DFT results

compound, system, functional, remark, transition level above valence band of monolayer MoS2 (+1/0) [eV], transition level above valence band of monolayer MoS2 (+1/-1) [eV], transition level above valence band of monolayer MoS2 (0/-1) [eV]
near-interface O dangling bond bonded to two Hf for a-HfO2 on 1L-MoS2, "1.2 Å deep in a-HfO2, measured from interface 1", TASK, one site in one model; one charge is only metastable; the glass itself may hold the carrier; the same calculation in HSE06 missed its lab check, -0.07, -0.17, -0.27